DFT results

mTASK run on InGaSe₂ (space group Pmma, #51), indium-site lead, site fraction 1/8 (remark: doubtful) finished: net spin magnetization integrated over the cell = 0.111 μB, maximum site-projected spin moment = 0.027 μB